Simulation summary

Crystal & Symmetry & Case & Method & Remark & Highest zone-center phonon [cm⁻¹] \\
\hline
wurtzite-kesterite CZSiS & - & -0.75% biaxial strain in the (001) plane & GGA-PBEsol & without LO-TO splitting & 511 \\
SrPbTe2 & #166 & - & GGA-PBEsol & without LO-TO splitting & 125 \\